RbIn5Te8 (I-4m2), (301) surface by r2SCAN+rVV10 -> surface energy σ 0.44 J/m²
cubic Al4 Mg1 S8 Zn1 (F4̄3m, No. 216), (311)-oriented surface by r2SCAN -> surface energy σ 0.67 J/m²
olivine-type lithium tetrabromozincate, (101)-oriented surface by r2SCAN+rVV10 -> surface energy σ 0.27 J/m²
rhombohedral F1 Na4 (R3̄m, No. 166), (0001)-oriented surface by r2SCAN -> surface energy σ 0.29 J/m²
Nb3W (Pmma), (021) surface by r2SCAN -> surface energy σ 2.73 J/m²
tetrarooseveltite (bismuth(III) arsenate), (112)-oriented surface by r2SCAN -> surface energy σ 0.71 J/m²
rhombohedral In3 O6 Sb1 (R3̄, No. 148), (0001)-oriented surface by r2SCAN -> surface energy σ 0.43 J/m²
cubic Ba4 O12 Sb1 Sn3 (Im3̄m, No. 229), (411)-oriented surface by PBEsol -> surface energy σ 0.97 J/m²
cubic Ge1 Si3 Sn4 (P4̄3m, No. 215), (211)-oriented surface by r2SCAN (remark: may be polar) -> surface energy σ 1.03 J/m²
hexagonal As1 Ru1 Ti1 (P6̄2m, No. 189), (101̄1)-oriented surface by r2SCAN+rVV10 -> surface energy σ 1.72 J/m²
RbGeF3 (Pna21), (031) surface by r2SCAN (remark: perhaps lowered by a distortion) -> surface energy σ 0.22 J/m²
beta1-divanadium hydride, (111)-oriented surface by r2SCAN -> surface energy σ 2.27 J/m²